Calculated properties

CoNiB2 (Amm2, no. 38) by DFT-LDA → electronic density of states near the Fermi level (within about 0.2 eV) 0.507 states/eV per atom, mean Fermi speed 3.346 10⁵ m/s
Sc2TiO3 (P-3m1, no. 164) by TM → electronic density of states near the Fermi level (within about 0.2 eV) 0.469 states/eV per atom
CrRu3 (Pm-3m, no. 221), with the lattice vectors of CrCo3 by MS-PBEl → electronic density of states near the Fermi level (within about 0.2 eV) 0.752 states/eV per atom, mean Fermi speed 5.909 10⁵ m/s, largest local spin magnetic moment μ_spin 0.001 Bohr magnetons
Sr2Zn3Al5 (P-4m2), +1.5% biaxial strain in the (110) plane by DFT (PBEsol) (remark: doubtful) → electronic density of states near the Fermi level (within about 0.2 eV) 0.361 states/eV per atom